## CH2CNH* on Si-terminated CoSi2(111)
rev-vdW-DF2 results
minimum adsorbate–surface C–Si distance: 1.99 Å
minimum adsorbate–surface C–Co distance: 1.91 Å
minimum adsorbate–surface N–Si distance: 1.82 Å
d(C–H) in the adsorbate: 1.10 Å
intra-adsorbate C–C bond length: 1.46 Å
d(C–N) in the adsorbate: 1.33 Å

## Ni/Si-terminated NiSi(111) with adsorbed cyclo-CH(SiCl3)CHCHCHCH
rev-vdW-DF2 results
minimum adsorbate–surface C–Si distance: 1.91 Å
minimum adsorbate–surface C–Ni distance: 2.15 Å
d(Cl–Si) in the adsorbate: 2.06 Å
d(Si–C) in the adsorbate: 1.87 Å
length of the longest C-C bond within the adsorbed species: 1.54 Å

## CH3C(CH3)O adsorbed on C54-TiSi2(111) with Si termination
rev-vdW-DF2 results
minimum adsorbate–surface C–Si distance: 2.00 Å
minimum adsorbate–surface O–Si distance: 1.79 Å
minimum adsorbate–surface O–Ti distance: 2.21 Å
intra-adsorbate C–C bond length: 1.52 Å
d(C–O) in the adsorbate: 1.47 Å

## CNH adsorbed on Si-terminated hexagonal MoSi2(10-11)
rev-vdW-DF2 results
minimum adsorbate–surface C–Si distance: 1.84 Å
minimum adsorbate–surface C–Mo distance: 2.23 Å
minimum adsorbate–surface N–Si distance: 1.82 Å
minimum adsorbate–surface N–Mo distance: 2.27 Å
d(C–N) in the adsorbate: 1.40 Å
d(N–H) in the adsorbate: 1.03 Å

## adsorbed CCCC on the Si-terminated (011) facet of PtSi (axes chosen so that b < a < c)
rev-vdW-DF2 results
minimum adsorbate–surface C–Si distance: 1.83 Å
length of the longest C-C bond within the adsorbed species: 1.34 Å